DFT results

crystal & case & theory & remark & result \\
\hline
bare NiAl(110) & reaction Hf(NEtMe)4 → C12H31HfN4* + H* (by C-H scission; Hf(NEtMe)4 = tetrakis(ethylmethylamido)hafnium), 0.92 nm² cell & r2SCAN+rVV10 & crowded by its periodic images & Bader charge of the reacting Ni atom at the transition state -1.62 e; Bader charge of the reacting Al atom at the transition state 1.68 e; Bader charge of the reacting C atom at the transition state 0.60 e; Bader charge of the reacting H atom at the transition state -0.20 e \\
adsorbate-free (010) face of NiSi (Miller indices referred to the Pnma cell with b shortest) & reaction Mo(CO)6 → MoC5O5* + CO*, 1.13 nm² cell & r2SCAN+rVV10 & the slab has a lower form & Bader charge of the reacting Ni atom at the transition state -0.38 e; Bader charge of the reacting Si atom at the transition state 0.28 e; Bader charge of the reacting Mo atom at the transition state 1.45 e; Bader charge of the reacting C atom at the transition state 0.85 e \\